We ran r2SCAN+rVV10 on polar orthorhombic (Pca21) Hf0.5Zr0.5O2 with N on 3.12% of the anion sites and compensating vacancies on 1.56% of the O sites (mechanically free, single Hf16Zr16O61N2 SQS, monodomain, long axis as 1, polarization as 3, sign of P taken from the fluorite reference) (remark: not checked against measurements) and found that its piezoelectric coefficient e33 is -1.16 C/m², its piezoelectric coefficient e31 is -1.31 C/m², its piezoelectric coefficient e32 is -1.45 C/m², its piezoelectric coefficient e15 is -0.17 C/m² and its piezoelectric coefficient e24 is 0.66 C/m².
When atomic H adsorbed on α-cristobalite SiO2(101) with 2.4 OSiMe3 and 2.4 OH per nm² (coverage 0.61 per nm², reacted: CH4 (with CH3 from the surface, unbound)) is calculated with ωB97M-V//r2SCAN+rVV10 (remark: not checked against measurements; one of several forms of this termination; other products may be lower), the adsorption energy with surface reaction, referenced to the gas-phase molecule (exothermic negative) is -0.88 eV.
When gaseous InMe2(acac) (name: (acetylacetonato)dimethylindium) is calculated with binary-encounter-Bethe (BEB) theory on Hartree-Fock orbitals with an ωB97M-V threshold (remark: not checked against measurements), the total electron ionization cross section at 10 eV is 0.292 Å², the total electron ionization cross section at 12 eV is 1.02 Å², the total electron ionization cross section at 15 eV is 2.65 Å², the total electron ionization cross section at 20 eV is 7.33 Å², the total electron ionization cross section at 30 eV is 14.6 Å² and the total electron ionization cross section at 50 eV is 21.4 Å².
We ran r2SCAN ΔSCF on r2SCAN+rVV10 geometries on a surface In atom (bonded to 3 F and 3 O; 1.8 Å below the surface's top heavy atom) of fluorinated bixbyite In2O3(111) with a surface F density of 10.1 × 10¹⁴ cm⁻² (remark: its lab check passed, but had no case like this; one of several forms of this termination; its calibration, in a metal, may not carry over) and found that its In 3d5/2 XPS binding energy on the vacuum scale with single-line experimental calibration is 450.61 eV.
When the [Hg(NO3)(H2O)5]⁺ cation in water (octahedral, singlet, ligand bound by 1 O; ligand, in any protonation state: nitrate) is calculated with ωB97M-V/SMD//B3LYP-D4 with no outer waters, the HOMO energy is -10.302 eV, the lowest unoccupied molecular orbital (LUMO) energy (state may be diffuse) is -0.330 eV, the solvation free energy (continuum model) is -407.1 kJ/mol and the molecular dipole moment referenced to the center of mass is 15.71 D.
When MnP-type PdGe (space group Pnma) (r2SCAN structure, axes b < a < c) is calculated with PBEsol + Boltzmann transport with a constant mean free path (remark: not checked against measurements), the transverse ordinary magnetoresistance Δρ/ρ_0 (three-axis mean, B × mean free path = 100 T·nm) is 1.3 %, the transverse ordinary magnetoresistance Δρ/ρ_0 (three-axis mean, B × mean free path = 1000 T·nm) is 32 %, the orbital contribution to the longitudinal magnetoresistance at Bλ = 100 T nm, averaged over x, y and z is 0.61 % and the orbital contribution to the longitudinal magnetoresistance at Bλ = 1000 T nm, averaged over x, y and z is 11 %.
When Pca2₁ HfO2 with Al on 6.25% and Ta on 6.25% of the cation sites (σ = 0, single SQS configuration, Hf28Al2Ta2O64) is calculated with DFT-PBEsol (remark: not checked against measurements), the lattice parameter a is 5.230 Å, the cell length b is 4.981 Å and the cell parameter c is 5.019 Å.
When the B interstitial (B_i) in 4H-carborundum (space group P63mc, No. 186) (overall spin moment 1 μB when the defect charge is +2, 0 μB when it is +1) is calculated with HISS (remark: such values missed their lab check), the emission FWHM at 0 K for electron capture in charge state +2 is 0.40 eV and the free-to-bound emission linewidth at 0 K (hole capture in charge state +1) is 0.55 eV.
We ran HSE06+rVV10 on r2SCAN+rVV10 geometries on one Ni atom on free-standing monolayer 1T-ZrS2 with two S vacancies, one in each face and as close as they can be (remark: not checked against measurements; the empty opening is metastable) and found that its barrier to cross the sheet from its landing position is 1.52 eV.
When dissociative electron attachment to gas-phase WCl3(OH) producing WCl3⁻ and OH is calculated with r2SCAN-D4//ωB97X-D3(BJ) (remark: not checked against measurements), the thermochemical reaction threshold ΔE(0 K) is 2.50 eV.
When the insertion reaction GaF3 + SiF2 → Ga(SiF3)F2 in the gas phase is calculated with collision theory for hard spheres 5 Å across (remark: not checked against measurements; no saddle was found, and the real rate may be far lower; may be far slower at low pressure), the log10 of an upper limit on the rate constant (cm³ molecule⁻¹ s⁻¹) at 100 °C in the high-pressure limit is -9.5, the log10 of an upper limit on the rate constant (cm³ molecule⁻¹ s⁻¹) at 200 °C in the high-pressure limit is -9.4, the log10 of an upper limit on the rate constant (cm³ molecule⁻¹ s⁻¹) at 300 °C in the high-pressure limit is -9.4 and the log10 of an upper limit on the rate constant (cm³ molecule⁻¹ s⁻¹) at 400 °C in the high-pressure limit is -9.3.
When RuCl(CO) adsorbed on Ru(0001) is calculated with RPBE//rev-vdW-DF2 (remark: the same calculation in rev-vdW-DF2 missed its lab check), the formation energy relative to Ru(s), CH4(g), H2O(g), HCl(g) and H2(g) is 1.13 eV.
We ran TASK on r2SCAN geometries on SnO2:F (P42/mnm, 1.04% of O sites, [F] = 5.7×10²⁰ cm⁻³) (periodic neutral impurities, r2SCAN lattice of the undoped host, spin-orbit coupling neglected) (remark: not checked against measurements) and found that its calculated undoped host band gap is 2.654 eV.
When a substitutional Ta impurity at the Ga site (Ta_Ga) in gallium monophosphide (neutral defect with 2 unpaired electrons, concentration 1 × 10²⁰ cm⁻³) is calculated with PBEsol (partly with r2SCAN force constants) + T-matrix and Boltzmann transport (remark: the same calculation in r2SCAN missed its lab check; leaves out scattering by the defect's spin or reorientation; from a small supercell, whose images affect the defect strongly), the average defect scattering rate of 0.5 THz phonons from the force-constant difference alone is 0.013 ns⁻¹, the average defect scattering rate of 1 THz phonons from the force-constant difference alone is 0.24 ns⁻¹, the average defect scattering rate of 1.5 THz phonons from the force-constant difference alone is 1.6 ns⁻¹, the average defect scattering rate of 2 THz phonons from the force-constant difference alone is 9.0 ns⁻¹ and the average defect scattering rate of 3 THz phonons from the force-constant difference alone is 35 ns⁻¹.
We ran DFT-r2SCAN on a vacancy on the Al sublattice (V_Al) in Al3Zr4 (space group P6/mmm, No. 191) (remark: this method missed its lab check on diffusion in compounds) and found that its effective defect formation energy in the stoichiometric compound at 300 °C is 2.11 eV.
When the reaction Rh(C2H4)2(Cp)* → Rh(C2H4)(Cp)* + C2H4* on Rh(111) precovered with 1.3 (Cp) per nm² (slab cell with a surface area of 1.57 nm²) is calculated with harmonic transition-state theory on r2SCAN+rVV10//rev-vdW-DF2 (remark: the same calculation in rev-vdW-DF2 missed its lab check on clean surfaces' barriers; any barrier to entering the layer is left out; the slab's lower magnetic state isn't used; may be too fast, as any rise to the separated fragments isn't counted), the log10 γ (reaction probability per gas-phase collision with the surface, no blocking by the layer, 300 °C) is -0.2.
When the gas-phase ion-pair formation e⁻ + AgCl(PMe3) → AgCl⁻ + PMe3⁺ + e⁻ is calculated with ωB97M-V//ωB97X-D3(BJ) (remark: not checked against measurements), the thermochemical reaction threshold ΔE(0 K) is 8.13 eV.
When (Zn, La) co-substituted perovskite SrTiO3 (1 Zn on Ti sites and 2 La on Sr sites per 4 formula units) (lowest-energy config. found, stress = 0, SG P1, pseudocubic a ≤ b ≤ c) is calculated with PBEsol on r2SCAN+rVV10 geometries (remark: not checked against measurements), the average Born effective charge of Sr along the a axis is 2.59 e, the average Sr Born charge Z* parallel to b is 2.56 e, the average Born effective charge of Sr along the c axis is 2.77 e, the average Born effective charge of La along the a axis is 4.46 e, the average La Born charge Z* parallel to b is 4.37 e and the average Born effective charge of La along the c axis is 3.88 e.
When interstitial O in amorphous Ga-Zn-O with an Ga/Zn atomic ratio of 2/1 (E_F = E_c, μ = ½E(O2), O_a–O_b peroxo species when q = 0, r(O_a–Ga) = 2.06, 2.22 Å, r(O_b–Ga) = 1.95, 2.08 Å) is calculated with DFT-r2SCAN (remark: a learned potential made the glass; not checked against measurements, and a related check on crystals missed; one site in one model), the formation energy in charge state 0 is 1.02 eV and the formation energy in charge state -2 is -1.29 eV.
We ran CCSD(T)//ωB97X-D3(BJ) on the reaction MoO2Cl(NH2)(g) → MoO2Cl(g) + NH2(g) (remark: not checked against measurements; some of this molecule's thresholds have a large triples correction) and found that its bond dissociation energy at 0 K is 3.92 eV.
When an O vacancy near the interface of HfO2/SiO2 on Si(001) (0.4 Å into the amorphous SiO2 from interface 3, the second interface of SiO2 with HfO2, total charge +1, reaction: H in the O vacancy → the vacancy + H on a nearby anion) is calculated with DFT-r2SCAN (remark: one path at one site in one model; only H's modes are counted; not checked against measurements), the vibrational zero-point term in the forward activation barrier for ¹H is -0.086 eV, the change in forward barrier height due to zero-point energy, deuterated is -0.061 eV, the zero-point contribution to the barrier of the back reaction with hydrogen is -0.153 eV, the ZPVE correction to the reverse reaction barrier with D is -0.108 eV, the ZPE correction to the reaction energy (H) is 0.067 eV and the reaction-energy shift from zero-point motion for ²H is 0.047 eV.
When gadolinium-doped Hf0.5Zr0.5O2 in the polar Pca2_1 phase, Gd on 6.25% of cation sites with compensating V_O on 1.56% of O sites ((111) layer strained biaxially by +3%, random alloy modelled by a single Hf15Zr15Gd2O63 SQS, no domain walls, long axis as 1 and polarization direction as 3, fluorite taken as the nonpolar reference) is calculated with r2SCAN+rVV10 (remark: not checked against measurements), the stiffness tensor element c11 is 231 GPa, the stiffness tensor element c22 is 339 GPa, the stiffness tensor element c33 is 347 GPa, the stiffness tensor element c23 is 92 GPa, the stiffness tensor element c13 is 52 GPa and the stiffness tensor element c12 is 66 GPa.
When the reaction Ga* + F* + HBr(g) → GaBr* + HF(g) at a top Ga atom (originally bonded to 3 F and 2 O) on surface-fluorinated β-Ga2O3(010), 11.6 F nm⁻² (1.37 nm² slab cell) is calculated with ωB97M-V//r2SCAN+rVV10 (remark: not checked against measurements; the surface is metastable, as it has a lower form), the ΔE_rxn for the ligand-uptake step is -0.58 eV.
We ran DFT-PBEsol on polar orthorhombic (Pca21) ZrO2 with Sr on 6.25% of the cation sites and compensating vacancies on 3.12% of the O sites ((001) film at -2% biaxial strain, one quasi-random Zr30Sr2O62 cell, single domain, axis 1 the long one and 3 along the polarization as counted from fluorite) (remark: not checked against measurements) and found that its stiffness tensor element c44 is 79 GPa, its stiffness tensor element c55 is 77 GPa and its stiffness tensor element c66 is 107 GPa.
When an N vacancy with added 2 H near the interface of Si3N4 on Si(001) (0.1 Å deep in Si, measured from interface 1) is calculated with DFT-r2SCAN (remark: one site in one model; one charge is only metastable; the same calculation in HSE06 missed its lab check), the E(0/-1) − E_V, with E_V of Si is 0.97 eV.
When W on Ga's site in zinc-blende GaAs (space group F-43m) is calculated with DD-RSH-CAM, the ZPL (h⁺ capture at q = 0) is 0.90 eV, the E_rel (h⁺ capture at q = 0) is 0.22 eV, the mean phonon energy of the q → q + 1 hole-capture transition with q = 0 is 22 meV, the Huang–Rhys factor S (lower bound, hole capture, q = 0) is 10.2, the classical activation barrier to radiationless hole capture at a centre of charge 0 is 0.52 eV and the luminescence peak if a centre of charge 0 captures a hole radiatively is 0.68 eV.
When the etch step *Hf + *OH + HF(g) + H2O(g) → *Hf-F + H2O(g) + H2O(g) (HF turning OH into H2O, with H2O as the proton's relay) on hydroxylated monoclinic HfO2(-111), with 2.3 terminal OH and 2.3 bridging OH per nm² (1.31 nm² cell) is calculated with ωB97M-V//r2SCAN+rVV10 (remark: not checked against measurements; a better way to the gas may need less), the desorption energy of the two gaseous products together is 2.49 eV.
We ran CCSD(T)//ωB97X-D3(BJ) on the gas-phase ion-pair formation e⁻ + n-C6H14 → nPr⁺ (rearranged) + nPr⁻ + e⁻ (parent molecule: hexane) (remark: not checked against measurements) and found that its thermochemical reaction threshold ΔE(0 K) is 11.05 eV.
We ran rev-vdW-DF2//r2SCAN+rVV10 on the reaction Sc* + F* + Ga(NMe2)3(g) → Sc(NMe2)* + GaF(NMe2)2(g) at a top Sc atom (originally bonded to 5 F) on fivefold-coordinated site on ScF3(100) (1.62 nm² slab cell) (remark: not checked against measurements; a state may be metastable) and found that its ΔE_rxn for the ligand-uptake step is 0.47 eV.
We ran DFT-PBEsol on interstitial H at the metastable form of the coincidence interface of Al3Sc(111) with N-terminated wurtzite AlN(000-1) (one solute atom per 1.16 nm², matched at 4:13 surface cells, rotated by 13.9°, AlN strained by 3.2% and 3.2%) (remark: not checked against measurements; an idealized interface, with no sites tried inside the AlN; the clean interface may be only metastable) and found that its segregation energy at the most stable site, relative to an interstitial site in bulk Al3Sc (negative = favourable) is -1.09 eV.
We ran r2SCAN ΔSCF on r2SCAN+rVV10 geometries on an O atom (bonded to 3 W of the surface) of reacted CO2 (split into CO (on W) and O (on W)) on bare W(110) slab (adsorbate coverage of 0.88 per nm²) (remark: its lab check passed, but had no case like this; other products may be lower) and found that its Fermi-referenced O 1s XPS binding energy calibrated to a single measured peak is 530.58 eV.
We ran DFT-r2SCAN on the H interstitial (H_i) in m-zirconium(IV) oxide (net charge +1 e) and found that its minimum hydrogen–zirconium separation r_min is 2.38 Å, its H–Zr stretching force constant for the nearest Zr atom is 2.5 eV/Å², its 4th shortest H–O interatomic distance is 2.51 Å and its H–O stretching force constant for the 4th nearest O atom is -0.6 eV/Å².